{"compound": "hexagonal wurtzite AlN containing boron on 16.7% of cation sites, arranged as whole columns along [0001]", "system": "stress-free, Al40B8N48 cell", "method": "HSE06 on r2SCAN+rVV10 geometries", "remark": "this method missed its lab check", "theoretical electronic band gap (counting any defect levels) [eV]": 5.92}
{"compound": "Yb-doped wurtzite GaN with Yb on 4.17% of cation sites", "system": "stress-free, one quasi-random Ga46Yb2N48 cell", "method": "HSE06", "remark": "this method missed its lab check; 4f levels left out", "theoretical electronic band gap (counting any defect levels) [eV]": 3.23}
{"compound": "C-alloyed polar Pca2₁ Hf0.5Zr0.5O2 with C on 3.12% of cation sites", "system": "stress-free, one quasi-random Zr16Hf15CO64 cell", "method": "HSE06", "remark": "not checked against measurements", "theoretical electronic band gap (counting any defect levels) [eV]": 5.39}
{"compound": "layered Ruddlesden-Popper perovskite Ba3Hf2O7", "system": "(001) film at 0% biaxial strain, space group I4/mmm", "method": "PBEsol", "remark": "not checked against measurements", "theoretical electronic band gap [eV]": 3.55}
{"compound": "Al-doped polar orthorhombic Hf0.5Zr0.5O2 (Pca2₁) with Al on 12.5% of cation sites and charge-compensating vacancies on 3.12% of O sites", "system": "(001) film at 0% biaxial strain, one quasi-random Hf14Zr14Al4O62 cell", "method": "HSE06 on r2SCAN+rVV10 geometries", "remark": "not checked against measurements; a more distorted form of the stress-free polar phase is lower", "theoretical electronic band gap (counting any defect levels) [eV]": 4.92}
{"compound": "LaErO3", "space_group": "Pnma", "method": "HSE06 on r2SCAN+rVV10 geometries", "remark": "4f levels left out", "theoretical electronic band gap [eV]": 6.45}
{"compound": "zinc-blende AlN co-doped with 8.33% Be on the cation sublattice and 8.33% O on the anion sublattice", "system": "stress-free, one quasi-random Al44Be4N44O4 cell", "method": "LDA", "remark": "the same calculation in HSE06 missed its lab check", "theoretical electronic band gap (counting any defect levels) [eV]": 3.08}
{"compound": "zinc blende Al0.75Sc0.25N with Lu on 4.17% of the cation sites", "system": "stress-free, one quasi-random Al34Sc12Lu2N48 cell", "method": "HSE06 on r2SCAN+rVV10 geometries", "remark": "this method missed its lab check", "theoretical electronic band gap (counting any defect levels) [eV]": 4.01}
{"compound": "polar orthorhombic (Pca21) ZrO2 with In on 6.25% of the cation sites and compensating vacancies on 1.56% of the O sites", "system": "(111) film at 0% biaxial strain, one quasi-random Zr30In2O63 cell", "method": "HSE06 on r2SCAN+rVV10 geometries", "remark": "not checked against measurements", "theoretical electronic band gap (counting any defect levels) [eV]": 4.95}
{"compound": "non-polar orthorhombic (Pbcn) HfO2", "system": "stress-free", "method": "HSE06 on r2SCAN+rVV10 geometries", "theoretical electronic band gap [eV]": 6.54}
{"compound": "In,Ta-codoped polar orthorhombic Hf0.5Zr0.5O2 (Pca2₁) with 3.12% In and 3.12% Ta on the cation sites", "system": "stress-free, one quasi-random Hf15Zr15InTaO64 cell, uniform polarization reversal with oxygen crossing the cation planes, through Pbcm", "method": "HSE06 on r2SCAN+rVV10 geometries", "theoretical electronic band gap (at the transition state) [eV]": 5.35}
{"compound": "antipolar Pbca phase of ZrO2 with Y substituted on 6.25% of the cation sites and 1.56% of the O sites vacant for charge compensation", "system": "clamped to the polar phase's (001) plane at +2% biaxial strain, in its own lowest orientation, one quasi-random Zr30Y2O63 cell", "method": "HSE06 on r2SCAN+rVV10 geometries", "remark": "not checked against measurements", "theoretical electronic band gap (counting any defect levels) [eV]": 4.98}
{"compound": "nonpolar Pbcn HfO2 with cation-site fractions of 6.25% W and 3.12% compensating vacancies", "system": "stress-free, one quasi-random Hf29W2O64 cell", "method": "HSE06 on r2SCAN+rVV10 geometries", "remark": "not checked against measurements", "theoretical electronic band gap (counting any defect levels) [eV]": 4.41}
{"compound": "m-ZrO2 (space group P21/c) with substitutional La at 6.25% and Ge at 3.12% of cation sites plus charge-compensating vacancies at 1.56% of O sites", "system": "stress-free, one quasi-random Zr29La2GeO63 cell", "method": "r2SCAN+rVV10", "remark": "not checked against measurements", "theoretical electronic band gap (counting any defect levels) [eV]": 4.13}
{"compound": "wurtzite AlN with 6.25% Ca on the cation sublattice compensated by V_N on 2.08% of N sites", "system": "stress-free, one quasi-random Al45Ca3N47 cell", "method": "HSE06", "remark": "this method missed its lab check", "theoretical electronic band gap (counting any defect levels) [eV]": 2.74}
{"compound": "Y,Nb-codoped polar orthorhombic ZrO2 (Pca2₁) with 12.5% Y and 12.5% Nb on the cation sites", "system": "stress-free, one quasi-random Zr24Y4Nb4O64 cell, uniform polarization reversal with oxygen crossing the cation planes, through Pbcm", "method": "HSE06 on r2SCAN+rVV10 geometries", "theoretical electronic band gap (at the transition state) [eV]": 4.57}